DFT results

## orthorhombic TiSi in #62, anti-site disordering, long-range order parameter 0.50, where 1 is ordered and 0 random
DFT (PBEsol) results
remark: the lattice partly rebuilt itself on relaxing; a cell changed shape, which a film might not allow
typical spacing from one silicon atom to the closest other silicon atom: 2.44 Å
typical interatomic distance from silicon to the closest titanium atom: 2.52 Å
typical spacing from one titanium atom to the closest other titanium atom: 2.79 Å